Formula & Symmetry & Method & Result \\
\hline
tetragonal PbGe$_7$ & P$\bar{4}$m2 & DFT-r2SCAN & DOS within ~0.2 eV of E$_F$ 0.043 states/eV per atom; polycrystalline shear modulus in the Voigt-Reuss-Hill approximation 40.58 GPa; Hill Young's modulus E$_H$ 99.72 GPa; elastic tensor component C$_{11}$ 121.8 GPa; elastic tensor component C$_{12}$ 23.24 GPa; elastic tensor component C$_{13}$ 39.76 GPa \\
trigonal NiPt$_2$ & P$\bar{3}$m1 & DFT-r2SCAN & E$_f$ -0.12 eV/atom \\